1. an O vacancy near the interface of ZrO2/SiO2 on Si(001), 0.8 Å into the amorphous SiO2 from interface 3, the second interface of SiO2 with ZrO2, at a site bonded to 1 Si + 2 Zr, Fermi level at the VBM of Si, against O2 molecules: r2SCAN (remark: one site in one model; not converged with the cell's size; not checked against measurements) formation energy (q = +2) 6.08 eV
2. C₂H₅ adsorbed on the (0001) surface of Ru precovered with 1.9 chd per nm², 1.59 nm² cell, chd: 1,3-cyclohexadiene: rev-vdW-DF2 (remark: this method missed its lab check on clean surfaces) ΔEf [CH₄(g)/H₂(g) reference] 0.93 eV
3. O interstitial near the amorphous HfO₂/amorphous InGa₃Zn₂O₈ interface, 5.9 Å into the amorphous InGa3Zn2O8 from interface 1, bonded to 1 Ga + 1 O + 1 Zn at charge 0, bonded to 3 Ga at charge -2, Fermi level at the VBM of amorphous InGa3Zn2O8, against O2 molecules: HSE06 (remark: one site in one model; includes a wider rearrangement of the stack; not converged with the cell's size; its depth differs with its charge; not checked against measurements) formation energy (q = -2) 4.89 eV
4. V_O in a-In-Si-O (In:Si = 5:1), mean over 12 sites with 2 In + 1 Si around the O site, Fermi level at the conduction band minimum, against ½O2: HSE06 (remark: a learned potential made the glass; not checked against measurements; some of its traps are shallow in r2SCAN, and may ionise in a larger cell) defect formation energy, q = 0 4.25 eV
5. SiI₂N(CH₃)₂ on Si-terminated HfSi(210) (b < c < a setting): rev-vdW-DF2 (remark: this method missed its lab check; some starts fell apart, so it may be short-lived) formation energy relative to CH₄(g), NH₃(g), SiH₄(g), HI(g) and H₂(g) -2.47 eV
6. O interstitial in amorphous In-Ga-Zn-O (In:Ga:Zn = 2:1:3), at a site where it rests at charge 0 as a peroxide ion, with O bonded to Zn at 1.95 Å, Zn at 2.13 Å, In at 2.24 Å, and O bonded to Zn at 2.02 Å, Ga at 2.16 Å, Zn at 2.47 Å, Fermi level at the conduction band minimum, against ½O2: r2SCAN (remark: a learned potential made the glass; not checked against measurements, and a related check on crystals missed; one site in one model) defect formation energy, q = -2 -0.65 eV
7. O interstitial near the amorphous Al₂O₃/monolayer MoS₂ interface, 2.1 Å into the amorphous Al2O3 from interface 1, bonded to 1 Al + 1 O at charge +2, bonded to 2 Al + 1 H at charge -2, Fermi level at the VBM of monolayer MoS2, against O2 molecules: HISS (remark: one site in one model; its depth differs with its charge; not checked against measurements) formation energy (q = +1) 1.36 eV
8. SiHCl2 adsorbed on Si-terminated Mo3Si(110) precovered with 5.9 I per nm², 1.35 nm² cell: RPBE//rev-vdW-DF2 (remark: the same calculation in rev-vdW-DF2 missed its lab check on clean surfaces; an adsorbed state may be short-lived) formation energy referenced to gas-phase HCl, SiH₄ and H₂ 0.59 eV, change in adsorbate binding energy from the clean surface (positive = weakened, negative = strengthened) 2.61 eV